Simulation summary

crystal; case; theory; remark; highest occupied level of the slab's upper half (relative to vacuum) [eV]; lowest unoccupied level of the slab's upper half (relative to vacuum) [eV]
a rearranged form of bare β-Si3N4(0001), after replacing 4.0 N per nm² by 3 Br each; 1.50 nm² cell; HSE06//r2SCAN+rVV10; a rebuilt layer, which a real surface needn't reach; -6.33; -3.06
mixed H/Br-terminated Ge(110), made from the one-H-per-top-Ge-atom surface by replacing 8.8 H per nm² with Br; 1.36 nm^2 surface supercell; HSE06//r2SCAN+rVV10; "a rebuilt layer, which a real surface needn't reach; r2SCAN+rVV10 missed its lab check on level shifts"; -6.08; -4.83